According to r2SCAN+rVV10//rev-vdW-DF2, NH2NH* on Ru(0001) bearing 3.1 pre-adsorbed N,N′-dimethylacetamidinate (Me-amd) ligands per nm² (1.59 nm² cell, Me-amd: N,N'-dimethylacetamidinate) (remark: the same calculation in rev-vdW-DF2 missed its lab check on clean surfaces; the clean surface's cell may differ in width) has a change in adsorbate binding energy from the clean surface (positive = weakened, negative = strengthened) of 0.91 eV.
According to RPBE//rev-vdW-DF2, CH3* on Mo(110) at an EtCp precoverage of 2.3 nm⁻² (slab cell with a surface area of 1.75 nm²) (remark: the same calculation in rev-vdW-DF2 missed its lab check on clean surfaces; the clean surface's cell may differ in width) has a change in adsorbate binding energy from the clean surface (positive = weakened, negative = strengthened) of 0.66 eV.
According to optB88-vdW//rev-vdW-DF2, Al(CH3)2Cl adsorbed on Al/Sc-terminated Al3Sc(111) precovered with 16.4 Al per nm² (1.16 nm² cell) (remark: the same calculation in rev-vdW-DF2 missed its lab check on clean surfaces; the surface itself rearranges; an adsorbed state may be short-lived; it binds differently on the clean surface) has a change in adsorbate binding energy from the clean surface (positive = weakened, negative = strengthened) of -0.05 eV.
At the r2SCAN+rVV10//rev-vdW-DF2 level, adsorbed Si2H6 on the silicon-terminated (10-12) surface of TaSi2 already bearing 7.9 CH3 per square nanometer (slab cell with a surface area of 1.53 nm²) (remark: the same calculation in rev-vdW-DF2 missed its lab check on clean surfaces; the surface itself rearranges; an adsorbed state may be short-lived; it may split as it lands; an adsorbate has partly split; the layer has a lower arrangement that the search missed; it binds differently on the clean surface) shows a change in adsorbate binding energy from the clean surface (positive = weakened, negative = strengthened) of 1.30 eV.
At the rev-vdW-DF2 level, SiH3SiH2SiH2 adsorbed on Co/Si-terminated CoSi(100) precovered with 4.3 PF3 per nm² (1.17 nm² cell) (remark: this method missed its lab check on clean surfaces; an adsorbed state may be short-lived; an adsorbate has partly split) shows a change in adsorbate binding energy from the clean surface (positive = weakened, negative = strengthened) of 2.62 eV.
At the RPBE//rev-vdW-DF2 level, CH2* on Ir(111) at an EtCp precoverage of 1.9 nm⁻² (slab cell with a surface area of 1.61 nm²) (remark: the same calculation in rev-vdW-DF2 missed its lab check on clean surfaces; an adsorbed state may be short-lived; the clean surface's cell may differ in width) shows a change in adsorbate binding energy from the clean surface (positive = weakened, negative = strengthened) of 0.03 eV.
According to rev-vdW-DF2, SiH2Cl2 on the Si-terminated IrSi(011) surface (axes b < a < c) with a precoverage of 8.9 Cl per nm² (slab cell with a surface area of 1.57 nm²) (remark: this method missed its lab check on clean surfaces; an adsorbed state may be short-lived) has a change in adsorbate binding energy from the clean surface (positive = weakened, negative = strengthened) of 0.12 eV.
According to optB88-vdW//rev-vdW-DF2, Al(CH3)2Cl/RuAl(100) (Al-terminated) with 3.1 Cp/nm² preadsorbed (slab cell with a surface area of 1.61 nm²) (remark: the same calculation in rev-vdW-DF2 missed its lab check on clean surfaces; the clean surface's cell may differ in width; it binds differently on the clean surface) has a change in adsorbate binding energy from the clean surface (positive = weakened, negative = strengthened) of 0.80 eV.